| formula | theory | interfacial work of separation [J/m2] | shortest nearest-neighbour distance across the interface [Å] | interface dipole (ID) [eV] |
|---|---|---|---|---|
| tetragonal ThOSe(001)/cubic BaSnO₃(100) interface | r2SCAN+rVV10 | 0.707 | 2.80 | -0.844 |